[ωB97M-V/SMD//B3LYP-D4] aqueous Si(OH)2F-CH2SiH3 + NH2O⁻ reaction (Si-C bond broken, SiC or SiCO cluster model), 3 extra explicit H2O, [etchant] = 1 M, associative alternative to the lowest pathway found (remark: this method missed its lab check): Gibbs energy barrier at 25 °C (largest rise from the reactants or any minimum reached first) = 141.4 kJ/mol
[PBE0-D3(BJ)/SMD//B3LYP-D4] aqueous reaction Si(NH2)3-NH2 + F⁻ (Si–N cleavage, SiN_x cluster model), cluster-continuum, 1 added explicit waters, etchant at 1 M, addition–elimination via an adduct (remark: this method missed its lab check; with so few waters the barrier may be far off; ωB97M-V's Si-N barriers are far below those from measured etch rates): Gibbs energy barrier at 25 °C (largest rise from the reactants or any minimum reached first) = 64.4 kJ/mol, log10 of the Eyring rate per bond in s⁻¹ (25 °C, 1 mol/L of etchant) = 1.5
[LC-ωPBE-D3(BJ)/SMD//B3LYP-D4] aqueous wet-etch step in which two HF together break the Ti-O bond of the TiO2 model Ti(OH)3-OTi(OH)3, 1 M preassembled etchant plus 3 more explicit water molecules, initial binding of the incoming ligand at the metal, not the lowest channel identified (remark: this method missed its lab check; the metal has fewer neighbors than in many solids, so may react far more easily than its film; the metal may hold too few waters; ωB97M-V's barriers on metals are below measured ones; forms with a further bridge, which can be much lower, were left out): Gibbs energy barrier at 25 °C (largest rise from the reactants or any minimum reached first) = 41.5 kJ/mol
[LC-ωPBE-D3(BJ)/SMD//B3LYP-D4] Ge–Sn oxidation reaction between HO2⁻ and the GeF3–SnH3 molecular cluster model of GeSn in aqueous solution, +3 explicit H₂O, c(etchant) = 1 mol/L, stepwise oxidation, alternative to the most favorable path found (remark: this method missed its lab check; rough, as a constrained structure stands in for a saddle): Gibbs energy barrier at 25 °C (largest rise from the reactants or any minimum reached first) = 105.7 kJ/mol